Simulation summary

clean AlN(10-10) slab, band of the symmetric Si-C stretch of CH3 bonded to Si (mixed with the antisymmetric Al-N stretch of N bonded to three Al and Si; the lower in wavenumber of 2 such; one mode per cell) at the reacting site after the step SiMe3(NMe2) → SiMe3* + NMe2*, 0.9 nm² supercell by rev-vdW-DF2 (remark: the product may have lower forms) → vibrational frequency in the harmonic approximation 627 cm-1
hydroxylated (001) surface of monoclinic HfO$_{2}$ with 7.6 bridging OH groups per nm², gain peak (mostly the O-H stretch of hydrogen-bonded OH bonded to two Hf; the lower in wavenumber of 2 such) in the infrared difference spectrum (after less before, reacting groups only, field normal to the surface, 20 cm-1 line width) of the step O-H* + O-HfCl3* → (O)2HfCl2* + HCl (earlier: HfCl4 binds at O-H and loses Cl as HCl; one surface proton had also moved), 1.1 nm² supercell by r2SCAN+rVV10 (remark: such values missed their lab check in r2SCAN+rVV10; the product may have lower forms) → vibrational frequency in the harmonic approximation 3027 cm-1
clean Co(0001), band of the skeletal bend at C bonded to two C, Co and N (mixed with the skeletal bend at CH bonded to two C and Co; the 2nd highest in wavenumber of 3 such; one mode per cell) at the reacting site after the step aniline → NHPh* + H* (aniline dissociates at a bond to H), 0.8 nm² supercell by GGA-PBEsol (remark: such values missed their lab check in r2SCAN+rVV10; the product may have lower forms) → vibrational frequency in the harmonic approximation 482 cm-1
α-cristobalite SiO2(101) with 4.9 single silanols per nm², band of the bend of OH bonded to Si (mixed with the symmetric Si-O stretch of OH bonded to Si; the 6th highest in wavenumber of 6 such; one mode per cell) at the reacting site before the step Si-O-H* + HfCl4 → Si-O-HfCl3* + HCl (earlier: SiCl4 binds at O-H and loses Cl as HCl, then H2O replaces the grafted group's Cl with OH, releasing HCl (three times)), 1.6 nm² cell by GGA-PBEsol (remark: such values missed their lab check in r2SCAN+rVV10) → vibrational frequency in the harmonic approximation 776 cm-1
chlorinated α-Al2O3(0001), with 5.1 terminal Cl and 5.1 bridging OH per nm², band of the bend of OH bonded to three Al (mixed with the antisymmetric Al-O stretch of OH bonded to three Al; the lower in wavenumber of 2 such; 7 modes per cell), 1.4 nm² supercell by r2SCAN+rVV10 (remark: such values missed their lab check in r2SCAN+rVV10; less sure, as it couples to atoms that were held) → intensity-weighted centroid of the harmonic frequencies 705 cm-1, vibrational wavenumber in the harmonic approximation with hydrogen exchanged for deuterium 623 cm-1
amorphous InGaZnO$_{4}$ surface carrying 6.9 × 10¹⁴ OH/cm², band of the bend of OH bonded to two Zn (the lower in wavenumber of 2 such; one mode per cell) at the reacting site after the step O-H* + SiH3(NiPr2) → O-SiH3* + HNiPr2, 1.2 nm² supercell by rev-vdW-DF2 (remark: such values missed their lab check in r2SCAN+rVV10; one small patch, and a learned potential made the glass; the product may have lower forms; less sure, as it couples to atoms that were held) → vibrational frequency in the harmonic approximation 720 cm-1
clean Mo(110), band of the skeletal bend at C bonded to two C, Mo and N (mixed with the skeletal bend at CH bonded to two C and two Mo; the 2nd highest in wavenumber of 3 such; one mode per cell) at the reacting site after the step aniline → NHPh* + H* (aniline dissociates at a bond to H), 1.1 nm² supercell by r2SCAN+rVV10 (remark: such values missed their lab check in r2SCAN+rVV10; the product may have lower forms) → vibrational frequency in the harmonic approximation 585 cm-1, vibrational wavenumber in the harmonic approximation with hydrogen exchanged for deuterium 554 cm-1
alpha-GaN, Sc replacing Ga paired with a N self-interstitial, charge +2, Cs symmetry, local vibrational mode: the highest of 3, mainly a stretch of N-N by PBEsol at r2SCAN's lattice → vibrational frequency in the harmonic approximation 1789 cm-1
quartz-type GeO$_{2}$, Si replacing Ge paired with Si replacing Ge, charge 0, C1 symmetry, local vibrational mode: the 7th highest of 16, shared by the defect's Si and Si, in a phonon gap by r²SCAN (remark: its lab check passed, but had no case like this) → vibrational frequency in the harmonic approximation 750 cm-1, mode wavenumber in the harmonic approximation when both Si atoms in the defect are ³⁰Si rather than ²⁸Si 734 cm-1, harmonic LVM frequency with one ¹⁶O located 1.62 Å from the defect Si replaced by ¹⁸O 744 cm-1
hexagonal La$_{2}$O$_{3}$ (#164), H interstitial defect, charge -1, D3d symmetry, local vibrational mode: the highest of 3, 2-fold degenerate by HSE06 at r2SCAN's lattice → ω$_{harm}$ (70-site cell, 1 k-point) 1032 cm-1
Si(110) surface with all other sites capped by H, band of the twist of SiH2 bonded to Cl and Ge (one mode per cell) at the reacting site after the step SiH2Cl2(g) → SiH2Cl* + Cl* (at two bonded surface atoms (bare Si and bare Ge)), 1.3 nm² supercell by rev-vdW-DF2 (remark: the product may have lower forms) → vibrational frequency in the harmonic approximation 679 cm-1
ZrSiO$_{4}$ (#141), Y replacing Zr paired with a H interstitial defect, charge 0, C1 symmetry, local vibrational mode: the 2nd highest of 4, a bend or wag of H across its bond to O by r²SCAN (remark: the structure may be metastable in r2SCAN) → vibrational frequency in the harmonic approximation 1250 cm-1, harmonic LVM frequency with one ¹⁶O located 0.99 Å from the defect H replaced by ¹⁸O 1247 cm-1
clean Ru(0001), band of the bend of CH bonded to two C, Pt and Ru (mixed with the C-C stretch of CH bonded to two C, Pt and Ru; the 5th highest in wavenumber of 8 such; 2 modes per cell) at the reacting site after the step Pt(MeCp)Me3 → C9H15Pt* + H* (Pt(MeCp)Me3 dissociates at a C-H bond of the ring's methyl), 1.0 nm² supercell by GGA-PBEsol (remark: such values missed their lab check in r2SCAN+rVV10; the product may have lower forms) → intensity-weighted centroid of the harmonic frequencies 983 cm-1
2H-MoS$_{2}$, C replacing S paired with a S vacancy, 2H polytype, at the measured lattice, charge -1, Cs but nearly C3v symmetry, local vibrational mode: the 3rd highest of 3 by r²SCAN → vibrational frequency in the harmonic approximation 532 cm-1, harmonic LVM frequency (defect carbon as ¹³C instead of ¹²C) 518 cm-1
pristine wurtzite ZnO(10-10) surface, band of the Mo-O stretch of O bonded to Mo (one mode per cell) at the reacting site after the step MoO2Cl2 → MoO2Cl* + Cl*, 1.3 nm² supercell by r2SCAN+rVV10 (remark: such values missed their lab check in r2SCAN+rVV10; the product may have lower forms) → vibrational frequency in the harmonic approximation 1039 cm-1
baddeleyite (ZrO$_{2}$), Si replacing Zr paired with an O vacancy, charge +2, at a 4-fold site of O and a 3-fold site of O, C1 symmetry, local vibrational mode: the highest of 2, mainly a stretch of O-Si by HSE06 at r2SCAN's lattice (remark: its lab check passed, but had no case like this; may lie within the host's longitudinal optical band) → vibrational frequency in the harmonic approximation 852 cm-1